{"compound": "Cu7Ag", "space_group": "Fm-3m, No. 225", "system": "(100) slab, terminated by 4 Cu over Cu3Ag and, on the other side, terminated by Cu3Ag over 4 Cu", "method": "r2SCAN meta-GGA", "avg. surface energy γs [J/m2]": 1.52, "directionally averaged mean tensile surface stress f [N/m]": 1.3}
{"compound": "Ni3PdSi4", "space_group": "Pmm2", "system": "(010) surface, ending in NiSi over NiSi and NiSi and, on the other side, ending in PdSi over NiSi", "method": "r2SCAN meta-GGA", "avg. surface energy γs [J/m2]": 1.30, "directionally averaged mean tensile surface stress f [N/m]": 0.6}
{"compound": "NiFe5O8", "space_group": "R-3m, No. 166", "system": "(01-12) slab, terminated by a half layer of Fe over NiFeO4 and, on the other side, terminated by a half layer of Fe over Fe2O4", "method": "r2SCAN meta-GGA", "avg. surface energy γs [J/m2]": 1.29, "directionally averaged mean tensile surface stress f [N/m]": 0.8}
{"compound": "ZnBe3O4", "space_group": "I-42m, No. 121", "system": "(110) slab, terminated by O over 2 Be and, on the other side, terminated by ZnBeO2 over O", "method": "r2SCAN meta-GGA", "avg. surface energy γs [J/m2]": 1.35, "filled surface-state level above Ev [eV]": 0.17, "empty surface state depth below EC [eV]": 1.05, "directionally averaged mean tensile surface stress f [N/m]": 0.1}
{"compound": "3R-MoTe2", "space_group": "R3m", "system": "(0001) surface, ending in Te over Mo", "method": "r2SCAN+rVV10", "avg. surface energy γs [J/m2]": 0.19, "work of cleavage [meV/Å²]": 23.3, "directionally averaged mean tensile surface stress f [N/m]": 0.1}
{"compound": "NiAs-type IrSn", "space_group": "P63/mmc", "system": "(10-11) surface, ending in Sn over Ir and, on the other side, ending in Ir over Sn", "method": "r2SCAN meta-GGA", "avg. surface energy γs [J/m2]": 1.66, "directionally averaged mean tensile surface stress f [N/m]": 0.7}
{"compound": "Zr5AgSn3", "space_group": "P6_3/mcm, No. 193", "system": "(0001) slab, terminated by Zr3Sn3 over Zr2Ag and, on the other side, terminated by Zr2Ag over Zr3Sn3", "method": "r2SCAN meta-GGA", "avg. surface energy γs [J/m2]": 1.54, "directionally averaged mean tensile surface stress f [N/m]": 1.5}
{"compound": "La2Ir3Sb4", "space_group": "Pnma, No. 62", "system": "(101) slab, terminated by La over La and Sb and, on the other side, terminated by La over Ir", "method": "r2SCAN meta-GGA", "avg. surface energy γs [J/m2]": 1.13, "directionally averaged mean tensile surface stress f [N/m]": 0.9}
{"compound": "Fe14CoGe", "space_group": "Cmmm, No. 65", "system": "(001) slab, terminated by Fe2CoGe over 4 Fe and, on the other side, terminated by 4 Fe over 4 Fe and 4 Fe", "method": "r2SCAN meta-GGA", "avg. surface energy γs [J/m2]": 2.21, "directionally averaged mean tensile surface stress f [N/m]": 2.2}
{"compound": "G-phase Nb6Co16Si7", "system": "(110) slab, terminated by 2 Co over 2 Nb and, on the other side, terminated by Nb2Co8Si3 over 2 Co", "method": "r2SCAN meta-GGA", "avg. surface energy γs [J/m2]": 2.56, "directionally averaged mean tensile surface stress f [N/m]": 2.2}
{"compound": "Zn2Sn2Sb3As", "space_group": "C2, No. 5", "system": "(001) slab, terminated by a half layer of Zn over Sb", "method": "r2SCAN+rVV10", "avg. surface energy γs [J/m2]": 0.74, "directionally averaged mean tensile surface stress f [N/m]": 1.2}
{"compound": "Sb4SiTe7", "space_group": "P-3m1, No. 164", "system": "(0001) slab, terminated by Te over Sb, Te and Sb and, on the other side, terminated by Te over Sb, Te and Si", "method": "r2SCAN+rVV10", "avg. surface energy γs [J/m2]": 0.17, "work of cleavage [meV/Å²]": 20.6, "directionally averaged mean tensile surface stress f [N/m]": 0.3}
{"compound": "MoCr2MnAl2", "space_group": "P4mm, No. 99", "system": "(001) slab, terminated by Cr over Cr and Al and, on the other side, terminated by Al over Mo", "method": "r2SCAN meta-GGA", "avg. surface energy γs [J/m2]": 1.83, "directionally averaged mean tensile surface stress f [N/m]": 0.8}
{"compound": "BaPtAuSn2", "space_group": "P4/nmm", "system": "(001) surface, ending in Ba over Sn and, on the other side, ending in Pt over 2 Sn", "method": "r2SCAN meta-GGA", "avg. surface energy γs [J/m2]": 0.99, "directionally averaged mean tensile surface stress f [N/m]": -0.4}
{"compound": "Zr3Cu4Si6", "space_group": "I4/mmm, No. 139", "system": "(001) slab, terminated by 2 Cu over Si and, on the other side, terminated by Si over Zr", "method": "r2SCAN meta-GGA", "avg. surface energy γs [J/m2]": 2.01, "directionally averaged mean tensile surface stress f [N/m]": 1.0}
{"compound": "Ti3Ta3Si4", "space_group": "Amm2", "system": "(011) surface, ending in Ta over Si and Ta and, on the other side, ending in Si over Ti, Ti, Si, Ta, Si and Ti", "method": "r2SCAN meta-GGA", "avg. surface energy γs [J/m2]": 2.72, "directionally averaged mean tensile surface stress f [N/m]": 2.2}